- rhombohedral La$_4$Ga$_2$Al(10$\bar{1}$1) surface (space group R$\bar{3}$m), thickness t = 13.3 Å: DFT (PBEsol) E$_{surf}$ 0.96 J/m^2
- Zn2Ga3AlO8 (space group R-3m), neutral Zn-on-Ga antisite, 28-atom cell: DFT (PBEsol) net spin magnetic moment per cell 0.998 μB, maximum atom-resolved spin moment 0.134 μB
- dichromium boride, film with its surfaces parallel to the (010) planes, ca. 7 Å thick: DFT (PBEsol) WF 4.06 eV
- monoclinic ZrNb$_2$MoB$_4$ (space group C2/m): SevenNet-l3i5 (machine-learned potential) volume 12.7 Å3/atom